DFT results

[r²SCAN] amorphous In-Ga oxide (In:Ga = 3:1), O atom (neighbours In at 2.09 Å (which has 5 O), In at 2.11 Å (6 O), In at 2.27 Å (6 O), In at 2.40 Å (6 O); 2.71 Å from the defect) at interstitial H (charge -1; as H on metal; nearest metals Ga at 1.6 Å, In at 2.4 Å, In at 3.1 Å, In at 3.3 Å and Ga at 3.6 Å) (remark: such values missed their lab check; a learned potential made the glass; usually not the lowest form at this charge; includes a lasting rearrangement of the glass): ¹⁷O NMR quadrupolar coupling parameter C_Q = -2.05 MHz, ηQ = 0.58